DFT results

Formula, Case, Theory, Remark, CBM depth below vacuum [eV]
MoTe2, "2D sheet, +3.6% equibiaxial in-plane strain", r2SCAN meta-GGA, -, 4.39
HfZrSe4, "2D sheet, uniaxial strain of +3% parallel to the shortest primitive vector", DFT (PBEsol), -, 5.14
SnSe, "2D sheet, +1% equibiaxial in-plane strain", r2SCAN meta-GGA, doubtful: it relaxed to a cell whose proportions differ from the given one's by over 8%, 3.23
GeSnS2Se2, 2D sheet, r2SCAN meta-GGA, -, 5.55
PtPI, "sheet, +4% biaxial strain in its plane", DFT (PBEsol), doubtful, 3.89
ZrSe2, "2D sheet, uniaxial strain ε_yy = +3%, y in-plane and ⊥ shortest lattice vector", DFT (PBEsol), -, 5.20
Hf4ZrS10, "2D sheet, uniaxial strain ε_yy = +2%, y in-plane and ⊥ shortest lattice vector", DFT (PBE), -, 5.21
Ti2S3Se, "2D sheet, uniaxial strain of -1% parallel to the shortest primitive vector", DFT (PBE), doubtful, 5.89
PtPdSe2S2, "sheet, +1.6% biaxial strain in its plane", DFT (PBEsol), -, 4.56
MoSeTe, "2D sheet, -1.2% equibiaxial in-plane strain", DFT (PBEsol), doubtful, 4.16
BiScSeTe2, "2D sheet, uniaxial strain of +1.2% parallel to the shortest primitive vector", r2SCAN meta-GGA, -, 4.66
CdCl2, 2D sheet, r2SCAN meta-GGA, -, 3.74
WS2, "2D sheet, -2% equibiaxial in-plane strain", r2SCAN meta-GGA, -, 3.72
WMoS2Se2, "sheet, +1.5% biaxial strain in its plane", DFT (PBEsol), -, 4.11
VReS4, 2D sheet, HSE06 hybrid DFT, -, 4.43
Mo2S3Se, 2D sheet, rSCAN, doubtful, 4.20
SnPt2S2Te3Se, "2D sheet, uniaxial strain of -2.4% parallel to the shortest primitive vector", PBE0@PBE, doubtful, 3.78
Ga4TeSeS2, "2D sheet, +1% equibiaxial in-plane strain", DFT-LDA, doubtful, 4.39
InGaNb2S4Se4, 2D sheet, HSE06 hybrid DFT, doubtful, 5.20
SnO, "2D sheet, +1% equibiaxial in-plane strain", vdW-DF-cx, -, 3.11
SnCdSeTe, 2D sheet, DFT (PBEsol), doubtful, 3.91
BiSbSe3, "sheet, +4.8% biaxial strain in its plane", r2SCAN meta-GGA, doubtful, 5.62
CdMnCl4, "sheet, +2.4% biaxial strain in its plane", HSE06 hybrid DFT, -, 3.32
InSe, "2D sheet, +0.75% equibiaxial in-plane strain", DFT-LDA, -, 4.94